{"compound": "HfSe3TeZr", "space_group": "P3m1, trigonal", "system": "-1.5% biaxial strain parallel to (0001), zero out-of-plane strain", "method": "rev-vdW-DF2", "DOS within ~0.2 eV of E_F [states/eV per atom]": 0.216}
{"compound": "tetragonal BaO3Ti", "system": "-0.8% [001] uniaxial strain", "lab value": "BaO3Ti (P4mm): electron mass = 6.5 m_e (n-type)", "method": "r²SCAN", "CBM effective mass [mₑ]": 0.70}
{"compound": "HfO8SnZr2", "space_group": "I-42m, tetragonal", "method": "GGA-PBEsol", "theoretical density [g/cm^3]": 7.526, "⟨d_NN⟩ [Å]": 2.040, "cell parameter a [Å]": 5.071, "c-axis lattice parameter [Å]": 10.43, "average Sn-site bond length (4 nearest neighbors) [Å]": 1.986}
{"compound": "YAl2Cu3O6", "space_group": "C2/m", "method": "r²SCAN", "remark": "doubtful: it includes the strain energy of another functional's geometry", "enthalpy of formation [eV atom⁻¹]": -2.35}
{"compound": "PdSi2Zr", "space_group": "Pmn2_1, orthorhombic", "method": "GGA-PBE", "remark": "doubtful: it includes the strain energy of another functional's geometry", "enthalpy of formation [eV atom⁻¹]": -0.63}
{"compound": "Se2Ta", "system": "2D sheet, ε = +1.5% along the shortest lattice translation, zero transverse strain", "method": "GGA-PBE", "work function [eV]": 5.41}
{"compound": "HfMoN2", "space_group": "P-6m2, hexagonal", "method": "GGA-PBE", "volume [Å³/atom]": 12.7}
{"compound": "Hf2O10Ti2Zr", "space_group": "R3m, rhombohedral", "method": "vdW-DF", "remark": "doubtful", "CBM effective mass [mₑ]": 4.03}
{"compound": "Ag3AsS3", "space_group": "C2/c, monoclinic", "system": "-3% [001] uniaxial strain", "method": "mBJ", "CBM effective mass [mₑ]": 1.27}
{"compound": "AlN4ScY2", "space_group": "P2/m, monoclinic", "method": "GGA-PBEsol", "shear modulus (VRH average) [GPa]": 117.6, "modulus of elasticity (Hill average) [GPa]": 292.2, "polycrystalline Poisson's ratio ν (Hill average)": 0.242, "longitudinal wave velocity of the polycrystalline aggregate [km/s]": 8.111, "S-wave velocity of the polycrystalline material [km/s]": 4.731}
{"compound": "double hexagonal close-packed La", "system": "initialized in the P63/mmc phase", "method": "rSCAN", "remark": "doubtful: it includes the strain energy of another functional's geometry", "total energy relative to the hexagonal close-packed (A3) phase [meV/atom]": -32.98}
{"compound": "AsCa3Sb", "space_group": "Pm-3m, cubic", "system": "+2.4% [110] uniaxial strain", "method": "vdW-DF-C09", "lowest ω_opt(Γ) (< 0 if imaginary) [1/cm]": -64.82}